Calculated properties

B3LYP-D4/C-PCM with no outer waters gives aqueous [Cr(C2H6O7P2)(H2O)4]⁺ (octahedral, quartet, ligand bound by 2 phosphoryl O, protonated at alcohol O and phosphoryl O ×2; ligand, in any protonation state: 1-hydroxyethane-1,1-diphosphonate) a shortest bond length from Cr to the ligand's phosphoryl O of 1.915 Å, a longest bond length from Cr to the ligand's phosphoryl O of 1.926 Å, a r_min(Cr–O_water) of 2.015 angstrom and a longest Cr–water bond distance of 2.044 angstrom.